Calculated properties

Compound; System; Theory; Remark; Barrier to permeation (highest point of the easiest path through the glass, relative to the free gas) [eV]; Barrier to diffusion (highest point of the easiest path through the glass, relative to the lowest site) [eV]; Zero-point correction to the barrier to permeation [eV]
SiO2 with an amorphous structure; one N2 molecule, bottleneck geometry for a single cell: centre to nearest atom of the empty glass 2.04 Å, ring composition 8 Si and 8 O, shortest guest–glass separation N···O 2.59 Å; r2SCAN+rVV10; "not checked against measurements; a learned potential made the glass"; 0.93; 1.24; 0.05